In2PaNbO8 (Cmmm) / r²SCAN / energy of formation -2.73 eV/atom
CH3CeO7S (P4_3) / r2SCAN+U / energy of formation -1.86 eV/atom
KPaOS2 (P4/mmm) / r²SCAN / energy of formation -2.38 eV/atom
ZrCo4Zn8 (I4/mmm) / r²SCAN / energy of formation -0.13 eV/atom
Ba4AsN (P2/m) / r2SCAN+rVV10 / energy of formation -0.78 eV/atom
Nb2Fe3Si (P6_3/mmc) / r²SCAN / energy of formation -0.35 eV/atom
RbK2SbF6 (R3) / r²SCAN / energy of formation -2.80 eV/atom
Rb3AuClF (P2_1/m) / r2SCAN+rVV10 / energy of formation -1.76 eV/atom
Rb2KSnF6 (R-3m) / r²SCAN / energy of formation -2.81 eV/atom
LiYOTe (P4/nmm) / r²SCAN / energy of formation -2.44 eV/atom
Rb2RhCl2F4 (I4/mmm) / r²SCAN / energy of formation -2.11 eV/atom
Ti5Ir3 (P4/mmm) / r²SCAN / energy of formation -0.81 eV/atom
MoNiPt (Imm2) / r²SCAN / energy of formation -0.23 eV/atom
Ca5P4 (Cmce) / r²SCAN / energy of formation -1.33 eV/atom
Li2SnSiS4 (Cm) / r²SCAN / energy of formation -1.01 eV/atom
Ag2MnAlS4 (I-4) / r²SCAN / energy of formation -0.72 eV/atom
SrRhAl2 (Cmcm) / r²SCAN / energy of formation -0.68 eV/atom
Na4P2Se6 (Cmce) / r2SCAN+rVV10 / energy of formation -0.84 eV/atom
Sr3Pu2HfAs6 (C2/m) / r2SCAN+rVV10 / energy of formation -1.33 eV/atom
Zr5Ti5Sn6 (Amm2) / r²SCAN / energy of formation -0.55 eV/atom
BaAg2GaGe (P4/nmm) / r²SCAN / energy of formation -0.31 eV/atom
BiScSe2 (R-3m) / r2SCAN+rVV10 / energy of formation -1.23 eV/atom
manaksite (KNaMnSi4O10) / r2SCAN+U / energy of formation -2.87 eV/atom
Mn3B (I-4) / r²SCAN / energy of formation -0.15 eV/atom